Calculations on the aqueous conversion of [Fe(CH5N)(H2O)5]³⁺ (octahedral, sextet, ligand bound by 1 amine N) to [Fe(CH5N)(H2O)6]³⁺ (pentagonal bipyramidal, sextet, ligand bound by 1 amine N) (balanced by liquid water; ligand, in any protonation state: methylamine) with PBE0-D3(BJ)/SMD//B3LYP-D4 with no outer waters (remark: not checked against measurements) yield a standard Gibbs energy difference (products − reactants) at 25 °C of 43.6 kJ mol⁻¹. Calculations on the aqueous conversion of [RuO3(OH)(H2O)]⁻ (trigonal bipyramidal, triplet) to [RuO2(OH)3]⁻ (trigonal bipyramidal, singlet) (balanced by liquid water) with ωB97M-V/SMD//B3LYP-D4 with 12 explicit outer waters and a learned potential's vibrations (remark: not checked against measurements; unsure by about 10 kJ/mol) yield a standard Gibbs energy difference (products − reactants) at 25 °C of 20.0 kJ mol⁻¹. Calculations on the aqueous conversion of [Bi(C2H5NO2)(OH)(H2O)3]²⁺ (distorted pentagonal pyramidal, singlet, ligand bound by 2 carboxyl O, protonated at amine N) to [Bi(C2H4NO2)(H2O)5]²⁺ (pentagonal bipyramidal, singlet, ligand bound by 1 amine N and 1 carboxyl O) (balanced by liquid water; ligand, in any protonation state: glycinate) with PBE0-D3(BJ)/SMD//B3LYP-D4 with no outer waters (remark: not checked against measurements) yield a standard Gibbs energy difference (products − reactants) at 25 °C of 7.3 kJ mol⁻¹. With LC-ωPBE-D3(BJ)/SMD//B3LYP-D4 with no outer waters, we obtain for the aqueous conversion of [In(HP2O7)(OH)(H2O)3]⁻ (octahedral, singlet, ligand bound by 2 phosphoryl O, protonated at phosphoryl O) to [In(HP2O7)(OH)(H2O)2]⁻ (trigonal bipyramidal, singlet, ligand bound by 2 phosphoryl O, protonated at phosphoryl O) (balanced by liquid water; ligand, in any protonation state: pyrophosphate) (remark: not checked against measurements) a standard Gibbs energy difference (products − reactants) at 25 °C of 12.1 kJ mol⁻¹. With r2SCAN-D4/SMD//B3LYP-D4 with no outer waters, we obtain for the aqueous conversion of [Pb(C6H4O2)(H2O)2] (distorted seesaw, singlet, ligand bound by 2 phenolic O) to [Pb(C6H4O2)(H2O)] (trigonal pyramidal, singlet, ligand bound by 2 phenolic O) (balanced by liquid water; ligand, in any protonation state: catecholate) (remark: not checked against measurements) a standard Gibbs energy difference (products − reactants) at 25 °C of -3.7 kJ mol⁻¹. Calculations on the aqueous conversion of [RuF2(OH)2(H2O)2]⁻ (octahedral, doublet) to [RuF2(OH)2]⁻ (square planar, quartet) (balanced by liquid water) with ωB97M-V/SMD//B3LYP-D4 with no outer waters (remark: not checked against measurements) yield a standard Gibbs energy difference (products − reactants) at 25 °C of 4.4 kJ mol⁻¹. With r2SCAN-D4/SMD//B3LYP-D4 with no outer waters, we obtain for the aqueous conversion of [HfF3(H2O)5]⁺ (dodecahedral, singlet) to [HfF3(H2O)3]⁺ (octahedral, singlet) (balanced by liquid water) (remark: not checked against measurements; a structure keeps a stray imaginary mode) a standard Gibbs energy difference (products − reactants) at 25 °C of 3.7 kJ mol⁻¹. With r2SCAN-D4/SMD//B3LYP-D4 with no outer waters, we obtain for the aqueous conversion of [Ba(C2H4NO2)(H2O)8]⁺ (distorted tricapped trigonal prismatic, singlet, ligand bound by 1 carboxyl O) to [Ba(C2H4NO2)(H2O)6]⁺ (dodecahedral, singlet, ligand bound by 2 carboxyl O) (balanced by liquid water; ligand, in any protonation state: glycinate) (remark: not checked against measurements) a standard Gibbs energy difference (products − reactants) at 25 °C of 7.1 kJ mol⁻¹.